Simulation summary

We ran r²SCAN+rVV10//rev-vdW-DF2 on the reaction HCOOH* → COOH* + H* on Rh(111) precovered with 2.5 Me-amd per nm² (1.57 nm² cell, Me-amd: N,N'-dimethylacetamidinate) (remark: the same calculation in rev-vdW-DF2 missed its lab check on clean surfaces' barriers; the barrier may be too high, as the path starts above the reactants' lowest state; the slab's lower magnetic state isn't used) and found that its intrinsic activation energy of the surface step, from the adsorbed reactant is 0.24 eV and its Ea of the reverse step, with the products adsorbed apart as the reference is 1.24 eV.

We ran r²SCAN+rVV10//rev-vdW-DF2 on H2* dissociation to 2 H* on Cp/Ir(111) at 2.5 Cp/nm² (1.61 nm² surface supercell) (remark: the same calculation in rev-vdW-DF2 missed its lab check on clean surfaces' barriers; the saddle is mainly another motion than the bond's breaking) and found that its intrinsic activation energy of the surface step, from the adsorbed reactant is 0.13 eV, its Ea of the reverse step, with the products adsorbed apart as the reference is 1.19 eV and its ETS − E(gas-phase reactant) is 0.02 eV.

When the reaction CH3CH(CH3)OH* → CH3CH(CH2)OH* + H* on Ru(0001) precovered with 0.6 cymene per nm² (1.59 nm² cell, cymene: p-cymene) is calculated with optB88-vdW//rev-vdW-DF2 (remark: the same calculation in rev-vdW-DF2 missed its lab check on clean surfaces' barriers), the intrinsic activation energy of the surface step, from the adsorbed reactant is 0.80 eV.